We ran r2SCAN, from the elastic constants on the lithium zinc niobium oxide Li2ZnNb4O12 in P1 and found that its longitudinal sound speed of a polycrystal is 6.47 km/s, its shear sound speed of a polycrystal is 3.61 km/s and its Debye temperature from the elastic constants is 532 K.

We ran r2SCAN+U, from the elastic constants on the manganese gallium oxide Mn3Ga2O8 in C2/m and found that its longitudinal sound speed of a polycrystal is 6.72 km/s, its shear sound speed of a polycrystal is 3.63 km/s and its Debye temperature from the elastic constants is 523 K.